- orthorhombic Hf₃Rh₂PdGaAl₂ in Amm2, no. 38: DFT (r2SCAN) nearest neighbours (Pd–Al) 2.54 Å, nearest neighbours (Pd–Ga) 2.58 Å, nearest neighbours (Rh–Al) 2.69 Å, nearest neighbours (Hf–Rh) 2.75 Å
- CeNp3S4 in Cmmm: DFT (r2SCAN) nearest neighbours (Np–S) 2.81 Å, nearest neighbours (Ce–S) 2.87 Å